Computed values

GGA-PBEsol predicts that a neutral native Ta interstitial in tetragonal TaNaN2 (I-42d, no. 122) (supercell size: 32 atoms, reference: pure elements) has an E_form of 3.51 eV.
r²SCAN gives orthorhombic Pd2MgAs (Cmcm, no. 63) a density of states within about 0.2 eV of the Fermi energy of 0.350 states/eV per atom.
HSE predicts that Sr substituting for K (next to 4 Ag, 4 As, 4 K and 3 Na) in monoclinic ordered K1.5Na0.5AgAs (Pm, no. 6) (sublattice concentration 1/12) has a calculated largest energy gap near the Fermi level of 1.212 eV and a calculated energy gap between occupied and unoccupied states of 0.000 eV.
PBEsol+D3(BJ) gives a neutral interstitial F atom in rhombohedral cadmium metastannate (CdSnO3) (R3c, no. 161) (supercell size: 40 atoms) a total magnetization of the cell of 1 μ_B and a maximum local spin moment of 0.432 μ_B.
GGA-PBEsol predicts that AuGaS2 (R-3m) has a single-crystal elastic constant C13 of 54.93 GPa, a single-crystal elastic constant C33 of 327.8 GPa, a single-crystal elastic constant C44 of 8.87 GPa and a polycrystalline Poisson's ratio ν (Hill average) of 0.368.
r²SCAN predicts that the (010) surface of ZrTi2WN2 (Amm2) (6.9 Å film) has an avg. NN distance r_NN of 2.093 Å, an extent of the slab's atomic coordinates along the surface normal of 5.983 Å and a minimum atomic pair distance r_min of 2.007 Å.
GGA-PBEsol gives neutral antisite Ga on the S sublattice in a sheet of ordered GaTe0.5S0.5 (supercell size: 48 atoms, reference: pure elements) (remark: doubtful) an E_form of 2.34 eV.
HSE gives neutral antisite P on the Co sublattice in monoclinic lithium cobalt phosphate (LiCoPO4) (C2/c, no. 15) (supercell size: 42 atoms, reference: pure elements) (remark: doubtful: it includes the strain energy of another functional's geometry) an E_form of 5.99 eV.